Simulation summary

Within HSE06, Sr vacancy in Sr2ZnSi2O7 (space group P-421m) (remark: further charges may be stable) is found to have a transition level above valence band (-1/-2) of 1.00 eV and a transition level below conduction band (-1/-2) of 4.81 eV.
Within r2SCAN+rVV10 with HSE06 band edges, a Be-site vacancy in Ag<sub>2</sub>BeSnSe<sub>4</sub> (space group I-42m, no. 121) is found to have a transition level above valence band (0/-1) of 0.13 eV, a transition level below conduction band (0/-1) of 0.59 eV, a transition level above valence band (-1/-2) of 0.47 eV and a transition level below conduction band (-1/-2) of 0.25 eV.